{"compound": "the reaction IrCl(CO)3(g) + 1/2 SiH4(g) → Ir(s) + 1/2 SiCl2(g) + 3 CO(g) + H2(g)", "method": "r2SCAN+rVV10//rev-vdW-DF2", "remark": "this method missed its lab check, putting depositions too far uphill", "electronic energy change of the reaction, ΔE [eV]": 2.07, "thermodynamic driving force as ΔG of reaction at 200 °C, each gas at 1 bar [eV]": -0.05, "thermodynamic driving force as ΔG of reaction at 300 °C, each gas at 1 bar [eV]": -0.45, "thermodynamic driving force as ΔG of reaction at 400 °C, each gas at 1 bar [eV]": -0.85}